DFT results

At the r²SCAN+U level, monoclinic Ca1 Cr1 O6 Si2 (C2/c, No. 15) (remark: elastically unstable) shows an elastic constant (C11) of 180 GPa, an elastic constant (C12) of 84.2 GPa, an elastic constant (C13) of 64.5 GPa, an elastic constant (C22) of 140 GPa, an elastic constant (C23) of 55.8 GPa and an elastic constant (C33) of 275 GPa.